Within HISS, FeCu7 (Fm-3m) (remark: not the ground state) is found to have a DOS near E_F (about ±0.2 eV) of 0.637 states/eV per atom, an electron spin polarization in an energy window around E_F of -62.62 % and a largest single-site spin moment (m_max) of 3.437 μB.
Within r2SCAN meta-GGA, HfTiAu2 (C2/m) (+3.6% uniaxial strain along [100]) is found to have a DOS near E_F (about ±0.2 eV) of 0.475 states/eV per atom, an electron spin polarization in an energy window around E_F of 18.93 %, a largest single-site spin moment (m_max) of 1.238 μB, an energy relative to the unstrained structure of 12.60 meV/atom and a uniaxial stress (+ tensile, − compressive) of 6.226 GPa.